Calculated properties

When Sn_Ga with an additional F near the a-SiO2/a-InGaZnO4 interface, model 2 (2.5 Å into the amorphous InGaZnO4 from interface 1) is calculated with HSE06 (remark: one site in one model; shallow levels aren't counted; includes a wider rearrangement of the stack; its depth differs with its charge), the stable charge state q at EF = EV (amorphous InGaZnO4) is 2 e and the stable defect charge for the Fermi level at the bottom of the conduction band of amorphous InGaZnO4 is 0.00 e.